{"compound": "thermal ALD of MoSi2 on Si-terminated tetragonal MoSi2(112) using MoF6, SiH4 and H2 in sequence", "system": "doses: 10 Pa for 2 s then 100 Pa for 10 s then 100 Pa for 10 s, with 5 s purges", "method": "a mean-field microkinetic model on r2SCAN+rVV10//rev-vdW-DF2 (worse than guessing on published processes)", "remark": "this model missed its lab check; some by-products' volatility is assumed; saturation is unsure, as dense layers rebuild the surface; no growth of MoSi2, with solid MoF3 favoured; that may be false, as this functional puts deposition too far uphill; not yet steady", "net Mo GPC at 100 °C [atoms/nm²]": 0.00, "net Si GPC at 100 °C [atoms/nm²]": -0.021}
{"compound": "cubic RuSi", "space_group": "Pm-3m, No. 221", "system": "glide on (112) with slip vector 1/2[11-1]", "method": "PBEsol on r2SCAN geometries", "remark": "not checked against measurements", "generalised stacking fault energy at complete slip, with relaxation restricted to the normal direction [mJ/m²]": 1862}